DFT (r2SCAN) gives As in Pm-3m a colour parameter L* of 97, a redness (a*) of 0.00, a b* (CIELAB color) of 0.00 and a chroma in the CIE L*a*b* colour space of 0.00. DFT (r2SCAN) predicts that Mg3CuAu2 in Cmmm has a bare plasma frequency ω_pl of 7.90 eV, an rms band velocity at the Fermi level of 12.2 ×10⁵ m/s, a ρ_0λ product of 9.93 ×10⁻¹⁶ Ω m², an ω_p,min of 7.72 eV, a largest principal plasma frequency of 8.04 eV and a ρλ product along the best axis of 9.67 ×10⁻¹⁶ Ω m². DFT (r2SCAN) predicts that CaMnGe in P4/nmm has a hull distance of 0.0 meV per atom, a cohesive energy (E_coh) of 3.68 eV/atom and a volumetric mass density of 4.34 g cm⁻³. DFT (r2SCAN) predicts that modderite (CoAs) has a ρλ product along the least favorable axis of 21.1 ×10⁻¹⁶ Ω m² and a current spin polarization of 37 %. DFT (r2SCAN) gives BaLa2Mg9 in R-3m a PDOS(E_F) of barium 5d orbitals per eV per atom of Ba of 1.18, a PDOS(E_F) of lanthanum 5d orbitals per eV per atom of La of 1.92 and a PDOS(E_F) of lanthanum 4f orbitals per eV per atom of La of 0.15. hybrid DFT (HSE06) gives Pb2CdBr6 in P-3 a calculated minimum vertical gap between the valence and conduction bands of 3.98 eV, a bandgap calculated with spin–orbit coupling (SOC) of 3.44 eV and a calculated lowest direct energy gap with spin–orbit effects of 3.46 eV. DFT (r2SCAN) predicts that YPt2GeSi in P4/nmm has an imaginary part of the interband dielectric function at 0.5 eV of 41, an imaginary part of the interband dielectric function at 0.75 eV of 25, an imaginary part of the interband dielectric function at 1 eV of 23, an imaginary part of the interband dielectric function at 1.25 eV of 20, an imaginary part of the interband dielectric function at 1.5 eV of 15 and an imaginary part of the interband dielectric function at 2 eV of 10. DFT (r2SCAN) gives Sc2ZrGaN in P4/mmm an imaginary part of the interband dielectric function at 3 eV of 16 and an imaginary part of the interband dielectric function at 5 eV of 8.1.